Calculated properties

[DD-PBE0 on HSE06 geometries] zinc-blende GaAs (F-43m), interstitial As, charge 0, spin 1/2, about Cs symmetry, nucleus: As with 4 Ga at 2.42 to 2.46 Å, 4.03 Å from the atom with the most spin, mean of 2 alike: ⁷⁵As nuclear quadrupole coupling constant = -13.3 MHz, ∫(ρ↑ − ρ↓) dV over the atom's Voronoi cell = 0.011 electrons